Simulation summary

crystal; theory; remark; result
adsorbed Ni monomer on Mo(110) stretched biaxially by 3%; RPBE; not checked against measurements; activation energy for adatom hopping along the easiest direction 0.371 eV
single tungsten adatom on Al(111) whose surface layer is a quarter Sn; RPBE; "not checked against measurements; the adatom is metastable, as it's lower once it enters or rearranges the surface; it may sink or react before it hops; the adatom is partly embedded, or the surface buckles under it; the added element's arrangement is assumed"; "activation energy for adatom hopping along the easiest direction 1.386 eV; E_exch, barrier for swapping with a top-layer atom 0.437 eV"
single Ag adatom on clean ZrN(100); r²SCAN+rVV10; "this method missed its lab check on barriers; the program warned about an electronic state"; activation energy for adatom hopping along the easiest direction 0.083 eV
Sb adatom on Zr(0001); DFT-PBEsol; the same calculation in r2SCAN+rVV10 missed its lab check on barriers; activation energy for adatom hopping along the easiest direction 0.150 eV
single tungsten adatom on Cu(100) whose surface layer is a quarter Ni; DFT-PBEsol; "not checked against measurements; functionals disagree on its spin; the added element's arrangement is assumed"; activation energy for adatom hopping along the easiest direction 1.422 eV
single Na adatom on diamond(111) passivated by one H per top-layer C atom; r²SCAN+rVV10; "this method missed its lab check on barriers; a barrier under about 0.01 eV isn't resolved"; activation energy for adatom hopping along the easiest direction 0.001 eV
single Cr adatom on clean InP(110); DFT-PBEsol; "the same calculation in r2SCAN+rVV10 missed its lab check on barriers; the adatom is metastable, as it's lower once it enters or rearranges the surface; it may sink or react before it hops; it lies within the top layers, so is no ordinary adatom"; activation energy for adatom hopping along the easiest direction 0.444 eV
isolated Ru atom adsorbed on Pt(111) covered by two pseudomorphic Ag overlayers; DFT-PBEsol; "not checked against measurements; the added element's arrangement is assumed"; activation energy for adatom hopping along the easiest direction 0.035 eV
a single H adatom on bare InAs(110); DFT-PBEsol; the same calculation in r2SCAN+rVV10 missed its lab check on barriers; "activation energy for adatom hopping along the easiest direction 0.867 eV; hopping diffusion barrier E_hop along the next-easiest direction after the easiest 1.012 eV"
O adatom on Ag(110); RPBE; the same calculation in r2SCAN+rVV10 missed its lab check on barriers; "activation energy for adatom hopping along the easiest direction 0.076 eV; hopping diffusion barrier E_hop along the next-easiest direction after the easiest 0.311 eV"
single Nb adatom supported on a WSe₂ monolayer sheet; r²SCAN+rVV10; "this method missed its lab check on barriers; the adatom is metastable, as it's lower once it enters or rearranges the surface; the program warned about an electronic state"; activation energy for adatom hopping along the easiest direction 0.403 eV
single Pd atom adsorbed on the bare (1̄11) surface of monoclinic ZrO₂; r²SCAN+rVV10; this method missed its lab check on barriers; "activation energy for adatom hopping along the easiest direction 0.528 eV; hopping diffusion barrier E_hop along the next-easiest direction after the easiest 0.645 eV"
single Os adatom on clean GaN(101̄0); HSE06//r²SCAN+rVV10; "the same calculation in r2SCAN+rVV10 missed its lab check on barriers; the adatom is metastable, as it's lower once it enters or rearranges the surface; it may sink or react before it hops; the program warned about an electronic state; assumes that the spin changes freely along the path; functionals disagree on its spin"; activation energy for adatom hopping along the easiest direction 0.658 eV
a single V adatom on monolayer 1T-HfS2; HSE06//r²SCAN+rVV10; "the same calculation in r2SCAN+rVV10 missed its lab check on barriers; the program warned about an electronic state; may depend on the cell and k-mesh"; activation energy for adatom hopping along the easiest direction 0.564 eV
a single W adatom on Ru(0001) with Zr in a quarter of its top layer; DFT-PBEsol; "not checked against measurements; the added element's arrangement is assumed"; activation energy for adatom hopping along the easiest direction 2.424 eV
adsorbed Ta monomer on Au(111) stretched biaxially by 1.5%; RPBE; "not checked against measurements; the adatom is metastable, as it's lower once it enters or rearranges the surface"; "activation energy for adatom hopping along the easiest direction 0.106 eV; E_exch, barrier for swapping with a top-layer atom 0.020 eV"
Pb adatom on Pd(100); DFT-PBEsol; the same calculation in r2SCAN+rVV10 missed its lab check on barriers; "activation energy for adatom hopping along the easiest direction 0.696 eV; E_exch, barrier for swapping with a top-layer atom 1.115 eV"
Fe adatom on Mg(0001); RPBE; the same calculation in r2SCAN+rVV10 missed its lab check on barriers; activation energy for adatom hopping along the easiest direction 0.028 eV
a single Ta adatom on bare β-Si3N4(0001); r²SCAN+rVV10; "this method missed its lab check on barriers; the surface is metastable, as it has a lower form"; activation energy for adatom hopping along the easiest direction 3.182 eV
adsorbed Ir monomer on ML 1T-SnS₂; rev-vdW-DF2; the same calculation in r2SCAN+rVV10 missed its lab check on barriers; activation energy for adatom hopping along the easiest direction 2.168 eV
adsorbed Au monomer on ML 1T-PtS₂; r²SCAN+rVV10; "this method missed its lab check on barriers; may depend on the cell and k-mesh"; activation energy for adatom hopping along the easiest direction 0.175 eV
a single Ag adatom on Ta(110) under 3% of biaxial compression; r²SCAN+rVV10; not checked against measurements; activation energy for adatom hopping along the easiest direction 0.270 eV
one Re atom adsorbed on bare NiSi(010) (Pnma, b < a and b < c); RPBE; "the same calculation in r2SCAN+rVV10 missed its lab check on barriers; probably depends on the cell's size; the thin slab distorts; the surface is metastable, as it has a lower form"; activation energy for adatom hopping along the easiest direction 2.382 eV
single Re adatom on clean AlN(101̄0); rev-vdW-DF2; "the same calculation in r2SCAN+rVV10 missed its lab check on barriers; assumes that the spin changes freely along the path; functionals disagree on its spin"; "activation energy for adatom hopping along the easiest direction 0.432 eV; hopping diffusion barrier E_hop along the next-easiest direction after the easiest 1.845 eV"
In/θ-TaN(0001) (single adatom, clean Ta-terminated surface); rev-vdW-DF2; the same calculation in r2SCAN+rVV10 missed its lab check on barriers; activation energy for adatom hopping along the easiest direction 0.080 eV
a single Nb adatom on Os(0001); r²SCAN+rVV10; this method missed its lab check on barriers; activation energy for adatom hopping along the easiest direction 0.535 eV
adsorbed Pt monomer on Co(0001) stretched biaxially by 1.5%; RPBE; not checked against measurements; activation energy for adatom hopping along the easiest direction 0.159 eV
isolated W(ads) on biaxially strained Ir(111) (ε = −1.5%, compressive); r²SCAN+rVV10; not checked against measurements; activation energy for adatom hopping along the easiest direction 0.639 eV
isolated Zn adatom on clean wurtzite ZnO(101̄0); DFT-PBEsol; the same calculation in r2SCAN+rVV10 missed its lab check on barriers; "activation energy for adatom hopping along the easiest direction 0.303 eV; hopping diffusion barrier E_hop along the next-easiest direction after the easiest 0.485 eV"
adsorbed Mn monomer on ML 1T-ZrS₂; DFT-PBEsol; "the same calculation in r2SCAN+rVV10 missed its lab check on barriers; a closer site of lower spin may have been missed"; activation energy for adatom hopping along the easiest direction 0.911 eV
a single Rh adatom on monolayer MoTe2; HSE06//r²SCAN+rVV10; the same calculation in r2SCAN+rVV10 missed its lab check on barriers; activation energy for adatom hopping along the easiest direction 0.713 eV
Co adatom on Fe(100); r²SCAN+rVV10; this method missed its lab check on barriers; "activation energy for adatom hopping along the easiest direction 1.110 eV; E_exch, barrier for swapping with a top-layer atom 1.152 eV"